Relaxed structures from a DFT study of a vacancy of O at the 180° domain wall on (010) in polar orthorhombic (Pca21) HfO2

They can include metastable forms and reference structures, such as a clean host or a free molecule. Learned potentials proposed many of the starting structures, and made any amorphous part.

The defect with the wall at one place (Hf72O143, charge +2), relaxed in r2SCAN+rVV10:
215
Lattice="5.1112 5.1266 0 -5.1112 5.1266 0 -0.0006 -0.0001 44.4468" pbc="T T T"
O -1.309 1.497 0.008
O 1.234 3.731 0.004
O -1.322 3.955 -0.003
O 3.789 3.955 -0.003
O -3.862 6.188 0.003
O 1.249 6.188 0.003
O -1.309 6.624 0.008
O 1.234 8.857 0.004
Hf 0.036 2.477 1.196
Hf -2.523 5.201 1.195
Hf 2.588 5.201 1.195
Hf 0.036 7.604 1.196
O 1.797 1.846 2.179
O -0.756 5.823 2.177
O 4.355 5.823 2.177
O 1.797 6.972 2.179
O -0.883 3.294 2.783
O -3.437 4.373 2.783
O 1.675 4.373 2.783
O -0.883 8.421 2.783
Hf -2.63 2.708 3.818
Hf 2.481 2.708 3.818
Hf -0.075 4.958 3.816
Hf -0.075 10.085 3.816
O -3.899 6.322 4.754
O 1.212 6.322 4.754
O -1.344 6.468 4.754
O 3.767 6.468 4.754
O 1.222 3.769 5.176
O -1.333 3.894 5.176
O 3.778 3.894 5.176
O 1.222 8.895 5.175
Hf -0.062 2.382 6.088
Hf -2.618 5.278 6.089
Hf 2.494 5.278 6.089
Hf -0.062 7.509 6.088
O 1.804 1.884 7.055
O -0.751 5.774 7.055
O 4.361 5.773 7.054
O 1.804 7.011 7.055
O -0.747 3.2 7.804
O -3.301 4.454 7.804
O 1.81 4.455 7.804
O -0.747 8.327 7.804
Hf -2.62 2.717 8.727
Hf 2.492 2.717 8.728
Hf -0.064 4.936 8.726
Hf -0.065 10.062 8.727
O 1.205 1.212 9.662
O 1.204 6.338 9.662
O -1.352 6.438 9.665
O 3.759 6.437 9.662
O 1.219 3.77 10.116
O -1.336 3.88 10.114
O 3.775 3.879 10.117
O 1.219 8.898 10.115
Hf -0.07 2.371 10.984
Hf -2.623 5.276 10.985
Hf 2.487 5.276 10.987
Hf -0.066 7.498 10.986
O 1.794 1.87 11.978
O -0.756 5.772 11.977
O 4.358 5.769 11.974
O 1.807 7.005 11.97
O -0.725 3.187 12.725
O -3.28 4.455 12.728
O 1.831 4.455 12.729
O -0.721 8.317 12.729
Hf -2.6 2.712 13.627
Hf 2.509 2.71 13.623
Hf -0.049 4.929 13.628
Hf -0.037 10.06 13.623
O -3.882 6.328 14.611
O 1.213 6.334 14.578
O -1.347 6.438 14.588
O 3.776 6.434 14.588
O 1.245 3.745 15.037
O -1.317 3.885 15.025
O 3.801 3.883 15.026
O 1.247 8.886 15.042
Hf -0.057 2.358 15.899
Hf -2.608 5.264 15.905
Hf 2.509 5.26 15.878
Hf -0.062 7.505 15.882
O -0.786 5.811 16.904
O 4.329 5.78 16.94
O 1.744 6.953 16.904
O 1.719 1.8 17.022
O -0.738 3.215 17.586
O 1.871 4.416 17.606
O -0.688 8.354 17.646
O -3.253 4.45 17.669
Hf -2.58 2.653 18.493
Hf 0.04 4.943 18.474
Hf 2.594 2.692 18.559
Hf 0.033 10.078 18.566
O -1.29 1.344 19.517
O -1.268 6.429 19.534
O 1.278 6.251 19.56
O -1.245 3.892 19.825
O 1.284 3.678 19.879
O 3.856 3.928 19.942
O -3.814 6.292 19.901
O 1.306 8.766 19.912
Hf -0.137 2.462 20.809
Hf -2.479 5.073 20.842
Hf 2.527 5.231 20.876
Hf -0.047 7.512 20.871
O 4.304 5.93 21.886
O 1.661 6.846 21.944
O -1.045 5.989 21.986
O 1.588 4.069 22.344
O -1.005 3.403 22.368
O -3.457 4.482 22.463
O -0.855 8.483 22.491
Hf -2.654 2.748 23.531
Hf -0.066 4.999 23.526
Hf -0.067 10.153 23.532
Hf 2.609 2.805 23.669
O -3.817 6.41 24.285
O -1.309 1.441 24.444
O 1.258 6.321 24.453
O -1.255 6.542 24.511
O 1.225 3.831 24.839
O -1.335 3.984 24.784
O 1.206 8.935 24.829
O 3.761 3.975 24.86
Hf -0.068 2.472 25.844
Hf -2.609 5.309 25.851
Hf 2.488 5.328 25.887
Hf -0.03 7.572 25.898
O 1.731 1.894 26.733
O -0.849 5.874 26.832
O 4.305 5.876 26.776
O 1.727 7.01 26.819
O -0.865 3.324 27.401
O -3.409 4.441 27.411
O 1.701 4.437 27.434
O -0.862 8.449 27.426
Hf -2.612 2.711 28.504
Hf 2.49 2.688 28.475
Hf -0.06 5.054 28.502
Hf -0.069 10.179 28.484
O -1.284 1.479 29.512
O -3.839 6.265 29.501
O 1.265 6.274 29.535
O -1.294 6.606 29.531
O 1.094 3.615 29.644
O -1.46 4.12 29.646
O 3.641 4.116 29.641
O 1.089 8.759 29.641
Hf -0.231 2.617 30.902
Hf -2.789 5.131 30.899
Hf 2.325 5.114 30.899
Hf -0.227 7.745 30.898
O -1.849 3.454 31.881
O 3.272 3.454 31.89
O 0.711 4.28 31.885
O 0.714 9.411 31.884
O 1.068 1.633 32.177
O -1.493 6.096 32.19
O 3.622 6.101 32.179
O 1.059 6.763 32.191
Hf -0.027 0.154 33.439
Hf -0.025 5.284 33.442
Hf -2.578 7.57 33.44
Hf 2.53 7.573 33.438
O 1.22 3.738 34.376
O -1.335 3.985 34.377
O 3.777 3.985 34.38
O 1.219 8.865 34.377
O -1.336 1.381 34.717
O -3.891 6.341 34.716
O 1.221 6.343 34.723
O -1.336 6.507 34.723
Hf -0.062 2.736 35.746
Hf -2.618 4.983 35.745
Hf 2.493 4.983 35.746
Hf -0.061 7.864 35.748
O -1.903 3.247 36.664
O 3.208 3.247 36.666
O -4.457 4.47 36.665
O 0.653 4.469 36.665
O 0.701 1.886 37.368
O -1.855 5.827 37.37
O 3.258 5.829 37.369
O 0.7 7.013 37.371
Hf -0.027 0.173 38.379
Hf -0.027 5.299 38.379
Hf -2.582 7.539 38.378
Hf 2.529 7.539 38.378
O 1.236 3.784 39.281
O -1.318 3.925 39.281
O 3.793 3.925 39.281
O 1.237 8.91 39.281
O -1.3 1.365 39.695
O -3.855 6.343 39.695
O 1.257 6.343 39.695
O -1.3 6.492 39.695
Hf -0.017 2.725 40.656
Hf -2.573 4.98 40.654
Hf 2.538 4.98 40.654
Hf -0.017 7.852 40.656
O -1.778 3.301 41.664
O -4.332 4.402 41.664
O 0.779 4.402 41.664
O -1.778 8.428 41.664
O 0.684 1.865 42.28
O -1.869 5.837 42.278
O 3.242 5.837 42.278
O 0.684 6.992 42.28
Hf 2.453 2.483 43.279
Hf -0.106 5.209 43.279
Hf 5.005 5.209 43.279
Hf 2.453 7.61 43.279
